{"formula": "the reaction Mo(CH3C(O)CC(CH3)O)(acac)* → Mo(acac)* + CH3C(O)CC(CH3)O* on Mo(110)", "case": "acac: acetylacetonate", "xc": "optB88-vdW//rev-vdW-DF2", "remark": "this method puts whole depositions too far uphill", "reaction energy (each species adsorbed separately) [eV]": 0.27}
{"formula": "reaction TiCpCl3* → Ti(cyclo[CCHCHCHCH])Cl3* + H* on Si-terminated TiSi(210) (axes b < c < a)", "xc": "optB88-vdW//rev-vdW-DF2", "remark": "this method puts whole depositions too far uphill; a bond is so stretched that an adsorbate may be little more than its pieces", "reaction energy (each species adsorbed separately) [eV]": -0.17}
{"formula": "bare TiN(100)", "case": "reaction Hf(NMe2)4 → C8H23HfN4* + H* (by C-H scission, on the surface's metal atoms; Hf(NMe2)4 = tetrakis(dimethylamido)hafnium) at a full inhibitor layer of pyridine (bound by pyridine → C5H4N* + ½ H2; 4.5 per nm²), less one molecule per cell,, 1.78 nm² cell", "xc": "optB88-vdW//r2SCAN+rVV10", "remark": "not checked against measurements", "reaction energy (from the separated reactants to the adsorbed products) [eV]": 1.28}
{"formula": "reaction CuCl* → Cu* + Cl* on Al-terminated θ-CuAl2(001) precovered with 4.1 CH3 per nm²", "case": "lateral cell area: 1.46 nm²", "xc": "r2SCAN+rVV10//rev-vdW-DF2", "remark": "this method puts whole depositions too far uphill; the surface itself rearranges; an adsorbed state may be short-lived; it may split as it lands; an adsorbed atom has sunk below the surface", "reaction energy (each species adsorbed separately) [eV]": -0.67}
{"formula": "the reaction SiCl2N(C(CH3)(NCH(CH3)2))(CH(CH3)2)* → iPr-amd* + SiCl2* on Co/Si-terminated CoSi2(110)", "case": "iPr-amd: N,N'-diisopropylacetamidinate", "xc": "RPBE//rev-vdW-DF2", "remark": "not checked against measurements", "reaction energy (each species adsorbed separately) [eV]": -0.74}
{"formula": "the reaction Al(N(CH3)2)Cl* → AlCl* + N(CH3)2* on Al/Sc-terminated Al3Sc(111)", "xc": "rev-vdW-DF2", "remark": "this method puts whole depositions too far uphill", "reaction energy (each species adsorbed separately) [eV]": 0.37}
{"formula": "reaction H2* → 2 H* on Ir(111) precovered with 1.2 (MeCp) per nm²", "case": "lateral cell area: 1.61 nm²", "xc": "rev-vdW-DF2", "remark": "not checked against measurements", "reaction energy (each species adsorbed separately) [eV]": -0.77}
{"formula": "dissociation of Rh(CO)₄* into Rh(CO)₃* and CO* on the Rh(111) surface precovered with CO at 4.0 nm⁻²", "case": "lateral cell area: 1.01 nm²", "xc": "RPBE//rev-vdW-DF2", "remark": "this method puts whole depositions too far uphill; a ligand is bound by another atom than usual", "reaction energy (each species adsorbed separately) [eV]": -0.25}
{"formula": "N₂H₄* + Cl* → NH₂NH* + HCl* on Ru(0001)", "xc": "rev-vdW-DF2", "remark": "not checked against measurements", "reaction energy (each species adsorbed separately) [eV]": 1.27}
{"formula": "the reaction Al(C2H5)Cl* → Al(C2H5)* + Cl* on Al/Ni-terminated NiAl(110)", "xc": "rev-vdW-DF2", "remark": "this method puts whole depositions too far uphill", "reaction energy (each species adsorbed separately) [eV]": 0.43}
{"formula": "dissociation of adsorbed AlH₃Br into adsorbed AlH₂Br and H on W(110)", "xc": "RPBE//rev-vdW-DF2", "remark": "this method puts whole depositions too far uphill", "reaction energy (each species adsorbed separately) [eV]": -0.25}
{"formula": "pristine Pt(111)", "case": "reaction [C6H7N]* + Ru(tmm)(CO)3 → [C6H7N]Ru(tmm)(CO)2* + CO (Ru(tmm)(CO)3 = tricarbonyl(trimethylenemethane)ruthenium) at a full inhibitor layer of aniline (bound by aniline → aniline*; 1.8 per nm²), slab cell with a surface area of 1.67 nm²", "xc": "rev-vdW-DF2//r2SCAN+rVV10", "remark": "not checked against measurements; the separated products may be too high", "reaction energy (from the separated reactants to the separated products) [eV]": 0.54}
{"formula": "amorphous WO₃ with 4.1 × 10¹⁴ OH/cm² (model of W native oxide)", "case": "reaction [C4H9S]* + MoO2Cl2 → Cl* + [C4H9S]MoO2Cl at a full inhibitor layer of butanethiol (bound by BuSH + OH* → C4H9S* + H2O; 4.1 per nm²), less one molecule per cell,, slab cell with a surface area of 1.46 nm²", "xc": "rev-vdW-DF2//r2SCAN+rVV10", "remark": "not checked against measurements; one patch of a glass that a learned potential made; other bonds change too; the separated products may be too high", "reaction energy (from the separated reactants to the separated products) [eV]": 0.29}
{"formula": "the reaction CN* → C* + N* on Co(0001)", "xc": "rev-vdW-DF2", "remark": "not checked against measurements", "reaction energy (each species adsorbed separately) [eV]": 0.22}
{"formula": "the reaction SiCH3* → CH3* + Si* on Si-terminated IrSi(011) (axes b < a < c)", "xc": "r2SCAN+rVV10//rev-vdW-DF2", "remark": "not checked against measurements", "reaction energy (each species adsorbed separately) [eV]": -0.09}
{"formula": "dissociation of adsorbed CHCHCHCHCCHC into adsorbed CCHCHCHCCHC and H on Ni(111)", "xc": "r2SCAN+rVV10//rev-vdW-DF2", "remark": "not checked against measurements", "reaction energy (each species adsorbed separately) [eV]": -0.09}
{"formula": "CH₃Cl* ⟶ CH₃* + Cl* at the Ni-terminated (100) facet of δ-phase Ni₂Si (lattice constants b < a < c)", "xc": "r2SCAN+rVV10//rev-vdW-DF2", "remark": "not checked against measurements", "reaction energy (each species adsorbed separately) [eV]": -1.26}
{"formula": "the reaction CH3I* → CH3* + I* on Cu(111)", "xc": "rev-vdW-DF2", "remark": "not checked against measurements", "reaction energy (each species adsorbed separately) [eV]": -0.98}
{"formula": "CH₃C(C)C(CH)CH₃_ads → CH₃C(C)C(C)CH₃_ads + H_ads step on the Ru/Si-terminated surface of CsCl-type RuSi(110)", "xc": "rev-vdW-DF2", "remark": "not checked against measurements", "reaction energy (each species adsorbed separately) [eV]": 0.00}
{"formula": "porous low-k organosilicate glass (SiCOH) with two methyl groups per three Si atoms (simulated as Si₂₇C₁₈O₄₅H₅₄)", "case": "reaction Si-O + HCl → Si-Cl + H-O of one molecule with one Si-O bond, for a single site chosen for its low-energy product, bond length 1.63 Å, the Si under attack bound to 3 O and 1 C and the departing O to 2 Si at 151° to that bond", "xc": "r2SCAN on r2SCAN+rVV10 geometries", "remark": "the same calculation in r2SCAN+rVV10 missed its lab check on reaction energies; the glass is a bond-switching model", "reaction energy (from the free gas and the empty glass, negative if favourable) [eV]": -0.07}
{"formula": "dissociation of adsorbed SiIN(CH₃)₂ into SiN(CH₃)₂* and I* on Si-terminated t-MoSi₂(112) (tetragonal)", "xc": "RPBE//rev-vdW-DF2", "remark": "not checked against measurements", "reaction energy (each species adsorbed separately) [eV]": -0.21}
{"formula": "H loss from cyclo[CCH₂CH₂CHCHCHCH₂CH]* to the surface, giving cyclo[CCCH₂CH₂CHCHCHCH₂]* + H*, on Al/Ir-terminated IrAl(110)", "xc": "RPBE//rev-vdW-DF2", "remark": "not checked against measurements", "reaction energy (each species adsorbed separately) [eV]": -0.62}
{"formula": "amorphous SiO2 with 4.1 OH per nm²", "case": "reaction O-H* + Ru(tmm)(CO)3 → O-Ru(CO)3(tmm·H)* (Ru(tmm)(CO)3 = tricarbonyl(trimethylenemethane)ruthenium) at a full inhibitor layer of (tert-butyl)(dimethylamino)dimethylsilane (bound by SiMe2(tBu)(NMe2) + H* → SiC6H15* + C2H7N; 2.1 per nm²), 1.45 nm² cell", "xc": "optB88-vdW//r2SCAN+rVV10", "remark": "not checked against measurements; one patch of a glass that a learned potential made; the slab has a lower form", "reaction energy (from the separated reactants to the adsorbed products) [eV]": 0.05}
{"formula": "reaction Ti(N(CH3)2)Cl* → TiCl* + N(CH3)2* on Al-terminated Al3Ti(110)", "xc": "optB88-vdW//rev-vdW-DF2", "remark": "this method puts whole depositions too far uphill; the program warned about an electronic state", "reaction energy (each species adsorbed separately) [eV]": 0.43}